Computed values

We ran HSE06 on a neutral tellurium-site vacancy (V_Te) (next to 1 Hf and 2 Ti) in a sheet of Hf2TiSe2Te4 (27-atom supercell, referenced to the pure elements) (remark: doubtful: it includes the strain energy of another functional's geometry) and found that its ΔEf is 1.95 eV. When a neutral S interstitial in Mg2In3MnS8 (space group R-3m) (28-atom cell, from the pure elements) is calculated with r2SCAN, the ΔEf is 1.23 eV. We ran r2SCAN on neutral bismuth on the strontium site (Bi_Sr) in SrBi2ZrO6 (space group No. 146) (40-atom supercell, referenced to the pure elements) and found that its ΔEf is 5.50 eV. We ran PET-OMat-S (machine-learned potential) on a neutral aluminum-site vacancy (V_Al) (next to 6 Al, 6 Co and 2 Cu) in Co5CuAl6 (space group No. 65) (36-atom supercell, referenced to the pure elements) and found that its ΔEf is 2.42 eV. We ran HSE06 on a neutral Ga-on-As antisite (site 3 of 5) in Ga7PAs5Sb (space group Cm) (42-atom cell, from the pure elements) (remark: doubtful: it includes the strain energy of another functional's geometry) and found that its ΔEf is 2.76 eV. When a neutral Ru-on-Pt antisite (4-fold site) in Zr2RuPt3Si4 (space group P-4m2) (30-atom cell, from the pure elements) is calculated with PBEsol, the ΔEf is 1.07 eV. When a neutral bismuth-site vacancy (V_Bi) (site 1 of 3) in Ba2YAg3Bi4 (space group No. 115) (30-atom supercell, referenced to the pure elements) is calculated with HSE06 (remark: doubtful: it includes the strain energy of another functional's geometry), the ΔEf is 0.78 eV. When a neutral zinc-site vacancy (V_Zn) in Ni3ZnSi2 (space group No. 191) (36-atom supercell, referenced to the pure elements) is calculated with AM05 (remark: doubtful: it includes the strain energy of another functional's geometry), the ΔEf is 1.98 eV. When a neutral N vacancy (site 1 of 2) in β-Si3N4 (space group P63/m) (28-atom cell, N-rich) is calculated with r2SCAN (remark: doubtful), the ΔEf is 6.38 eV. We ran PBEsol on neutral zinc on the cadmium site (Zn_Cd) in ordered Cd0.25Zn0.75Se (space group No. 25) (32-atom supercell, referenced to the pure elements) and found that its ΔEf is -0.21 eV. We ran PBEsol on a neutral Ba vacancy in BaMg3Ga2 (space group P-1) (36-atom cell, from the pure elements) and found that its ΔEf is 3.26 eV. We ran PBEsol on a neutral Ca vacancy in Ca2Au8Sn (space group P-1) (33-atom cell, from the pure elements) and found that its ΔEf is 3.19 eV.